α-cristobalite SiO2(101) with 4.9 single silanols per nm², C atom (in C4H9AlO; bonded to 2 H and Al) of the adsorbed product of the step O-AlMe(OiPr)* + H → O-Al(OiPr)(CH2)* + H2 (earlier: AlMe2(OiPr) monomer binds at O-H and loses Me as CH4), coverage 0.61 per nm² by r2SCAN ΔSCF on r2SCAN+rVV10 geometries (remark: its lab check passed, but had no case like this; the product may have lower forms; about the mean of a spin-split line) => BE(C 1s) relative to E_vac of the surface prior to adsorption (single-line experimental calibration) 289.98 eV